Simulation summary

crystal & space group & system & functional & remark & result \\
\hline
Cs2HgF6 & Fm-3m & - & mBEEF & doubtful: the cells may be in different spin or electronic states, so their differences needn't come from the stated change & N(E) within ~0.2 eV of E$_F$ 1.119 states/eV per atom \\
HfSn$_3$S$_6$Se$_2$ & C2/m, no. 12 & arsenic-on-sulfur substitution (next to 3 Sn), substitution level 1/12 & r2SCAN+D3(BJ)-ATM & - & theoretical energy gap between occupied and unoccupied states 0.167 eV \\
MoNb$_{2}$CN$_{2}$ & P3m1 & neutral N$_\text{C}$, 24-atom cell, chemical potentials of the pure elements & WC & doubtful: it includes the strain energy of another functional's geometry & E$_f$ -1.60 eV \\
americium diiodide & P2$_1$/c, no. 14 & (001)-oriented surface, 7.6 Å thick film & hybrid DFT (HSE06) & doubtful: it includes the strain energy of another functional's geometry & surface energy per unit area 0.27 J/m^2 \\
Ta8Ru & I4/mmm & (110) surface, 13.8 Å film & rev-vdW-DF2 & - & N(E) within ~0.2 eV of E$_F$ 1.049 states/eV per atom \\
YScAl$_4$ & F-43m, no. 216 & zirconium-on-scandium substitution, substitution level 1/8 & DFT (r2SCAN) & - & N(E) within ~0.4 eV of E$_F$ 0.492 states/eV per atom \\
CaMg$_4$Pd$_2$ & P4$_2$/mnm, no. 136 & cadmium-on-magnesium substitution, substitution level 1/16 & DFT (r2SCAN) & - & substitution energy -0.10 eV \\
Cs$_2$NiBr$_5$ & I4mm, no. 107 & (100)-oriented surface, 15.0 Å thick film & vdW-DF-C09 & - & ionization potential 5.61 eV \\
Rh$_3$NiGa$_2$ & P-3m1, no. 164 & - & DFT (PBEsol) & - & min. optical phonon freq. at Γ (imag. as negative) 102.4 1/cm \\
Cu4InSn2Bi & Pmm2 & - & vdW-DF-cx & - & heat of formation 0.08 eV per atom \\
Pd2Si5GeP4 & P1 & - & HISS & - & theoretical bandgap 0.59 eV \\
Mg$_4$La$_2$AuAg & Amm2, no. 38 & (110)-oriented surface, 9.9 Å thick film & DFT (r2SCAN) & - & surface energy per unit area 1.13 J/m^2 \\